DFT (r2SCAN) run on amorphous indium gallium zinc oxide with an atomic ratio of In:Ga:Zn = 1:4:1, Ga atom (bonded to 5 O; to 4 O without the defect; 2.52 Å from the defect) at interstitial H (charge -1; as a hydroxyl; nearest metals Ga at 2.3 Å, Ga at 2.5 Å, Ga at 2.5 Å, Ga at 2.6 Å and Ga at 2.7 Å) (remark: such values missed their lab check; a learned potential made the glass; it may ionize in a larger cell; metals trap two of the electrons, and in HSE06 such forms are almost never as stable as charge +1) finished: quadrupole coupling C_Q of ⁷¹Ga = 17.4 MHz, field-gradient asymmetry η = 0.72
DFT (r2SCAN) run on amorphous Ga2O3, Ga atom (bonded to 5 O; 3.12 Å from the defect) at an O vacancy (charge 0; the missing O was bonded to 3 Ga; nearest metals Ga at 1.6 Å, Ga at 1.6 Å, Ga at 2.7 Å, Ga at 3.1 Å and Ga at 3.6 Å) (remark: such values missed their lab check; a learned potential made the glass; the sign means little, as η is near 1) finished: quadrupole coupling C_Q of ⁷¹Ga = 11.2 MHz, field-gradient asymmetry η = 0.92
LAK on r²SCAN geometries run on amorphous indium gallium zinc oxide with an atomic ratio of In:Ga:Zn = 2:3:1, Ga atom (bonded to 5 O; 3.98 Å from the defect) at an O vacancy (charge +2; the missing O was bonded to 1 In, 1 Ga and 1 Zn; nearest metals Zn at 2.3 Å, In at 2.4 Å, Ga at 2.6 Å, In at 3.0 Å and In at 3.2 Å) (remark: such values missed their lab check; a learned potential made the glass; includes a lasting rearrangement of the glass) finished: quadrupole coupling C_Q of ⁷¹Ga = 9.2 MHz
LAK on r²SCAN geometries run on amorphous indium gallium zinc oxide with an atomic ratio of In:Ga:Zn = 3:2:1, Ga atom (neighbours O at 1.87, 1.89 and 1.92 Å; H at 1.68 and 1.79 Å; nearest metal Ga at 3.15 Å; 1.59 Å from the defect) at an O vacancy holding two H (charge 0; as two H on metals; the missing O was bonded to 2 In and 2 Ga; nearest metals Ga at 1.6 Å, Ga at 1.9 Å, In at 2.9 Å, In at 3.4 Å and In at 3.5 Å) (remark: such values missed their lab check; a learned potential made the glass; includes a lasting rearrangement of the glass) finished: quadrupole coupling C_Q of ⁷¹Ga = -9.1 MHz, field-gradient asymmetry η = 0.64
LAK on r²SCAN geometries run on amorphous Ga-Zn oxide (Ga:Zn = 1:5), Ga atom (bonded to 4 O; 2.45 Å from the defect) at interstitial H (charge -1; as a hydroxyl; nearest metals Zn at 2.4 Å, Ga at 2.4 Å, Zn at 2.5 Å, Zn at 2.7 Å and Zn at 2.7 Å) (remark: such values missed their lab check; a learned potential made the glass; metals trap two of the electrons, and in HSE06 such forms are almost never as stable as charge +1; includes a lasting rearrangement of the glass) finished: quadrupole coupling C_Q of ⁷¹Ga = -20.1 MHz
HSE06 on r²SCAN geometries run on amorphous Ga-Zn oxide (Ga:Zn = 2:1), Ga atom (bonded to 5 O; 3.92 Å from the defect) at interstitial H (charge -1; as a hydroxyl; nearest metals Ga at 2.5 Å, Ga at 2.5 Å, Ga at 2.6 Å, Ga at 3.0 Å and Ga at 3.1 Å) (remark: such values missed their lab check; a learned potential made the glass; metals trap two of the electrons; includes a lasting rearrangement of the glass) finished: quadrupole coupling C_Q of ⁷¹Ga = 11.4 MHz
LAK on r²SCAN geometries run on amorphous Ga-Zn oxide (Ga:Zn = 1:1), Ga atom (bonded to 4 O at 1.80 to 1.86 Å), defect-free, quenched sample 6 (remark: such values missed their lab check; a learned potential made the glass) finished: quadrupole coupling C_Q of ⁷¹Ga = -10.5 MHz
HSE06 on r²SCAN geometries run on amorphous ternary oxide containing indium and gallium in a mole ratio of 1 to 5, Ga atom (bonded to 5 O and 1 H; to 6 O without the defect; 2.19 Å from the defect) at an O vacancy holding one H (charge -1; as H on metal; the missing O was bonded to 3 Ga; nearest metals Ga at 2.0 Å, Ga at 2.2 Å, Ga at 2.2 Å, Ga at 3.4 Å and In at 3.5 Å) (remark: such values missed their lab check; a learned potential made the glass; it may ionize in a larger cell; metals trap two of the electrons, and in HSE06 such forms are almost never as stable as charge +1) finished: quadrupole coupling C_Q of ⁷¹Ga = -15.4 MHz